DFT results

| crystal | space group | method | formation enthalpy [eV per atom] | experiment |
|---|---|---|---|---|
| Bi2NiSe5Sr | P4/mbm | r2SCAN meta-GGA | -0.62 | - |
| CuO | P6222 | r2SCAN+U | -0.73 | CuO (monoclinic, C2/c): formation enthalpy -157.3 kJ/mol |
| Ba2FeN2Ni2 | Cmce | r2SCAN meta-GGA | -0.47 | - |
| Ru2O3(SO4) | P-1 | r2SCAN+rVV10 | -1.20 | - |
| BiFe2O8Ta | Imm2 | r2SCAN+U | -1.92 | - |
| Ga5Mg2Ni6 | Pm-3 | r2SCAN meta-GGA | -0.36 | - |
| sanmartinite (O4WZn) | - | r2SCANh | -2.13 | formation enthalpy -293 kcal/mol (298 K) |
| SnSiO4 | I41/amd | r2SCAN+rVV10 | -2.38 | - |
| Al2CO5 | C2/c | r2SCAN+rVV10 | -2.56 | - |
| Heusler AlIr2Mn | Fm-3m | r2SCAN meta-GGA | -0.75 | - |
| Fe2IrNi2 | P-4m2 | r2SCAN meta-GGA | -0.10 | - |
| SrMnO4 | I41/a | r2SCAN meta-GGA | -2.16 | - |